First-principles data

RPBE at r2SCAN's lattice run on baddeleyite-type hafnia, interstitial hydrogen atom complexed with a vacant oxygen site, C1-symmetric defect at the 3-fold O site, q = +1 (remark: the H fills the vacancy) finished: mean distance from H to 2 Hf neighbours (for the defect's H) = 2.124 Å